Simulation summary

HSE06 predicts that HfSiCSn in R3m has an E_f of 0.56 eV/atom.
PET-MAD-S 1.6 (machine-learned potential) predicts that Pd3Sn in Pmmn has an E_f of -0.48 eV/atom.
PBEsol predicts that Ag2CuSbS4 in I-42m has an E_f of -0.14 eV/atom.
PBEsol predicts that Hf3C2N in I4/mmm has an E_f of -1.40 eV/atom.
BEEF-vdW gives Sn4SiGe5 in R3m an E_f of 0.09 eV/atom.
LDA predicts that CoCuSn2 in I-4m2 has an E_f of 0.25 eV/atom.
mBEEF gives RbLi2F3 in Immm an E_f of -3.07 eV/atom.
LAK predicts that GaH3 in Immm (remark: doubtful: it includes the strain energy of another functional's geometry) has an E_f of 0.25 eV/atom.
HSE06 gives IrPtAl2 in P4/mmm an E_f of -1.12 eV/atom.
r2SCAN predicts that Cd4MnSe2Te3 in Imm2 (remark: not the ground state) has an E_f of -0.64 eV/atom.
r2SCAN predicts that ordered Sc0.4In0.2Al0.4N in R3m has an E_f of -1.32 eV/atom.
optB86b-vdW gives ordered InP0.75Sb0.25 in Amm2 (remark: doubtful: it includes the strain energy of another functional's geometry) an E_f of -0.12 eV/atom.
LDA predicts that HfTi2Te6 in P-31m has an E_f of -0.75 eV/atom.
r2SCAN+D4 gives Se2I in C2/m (remark: doubtful: it includes the strain energy of another functional's geometry) an E_f of -0.06 eV/atom.
r2SCAN+SOC predicts that Mo4N3 in R-3m (remark: doubtful: it includes the strain energy of another functional's geometry) has an E_f of -0.17 eV/atom.
BEEF-vdW predicts that AgCuGa2Se2Te2 in C2 has an E_f of -0.35 eV/atom.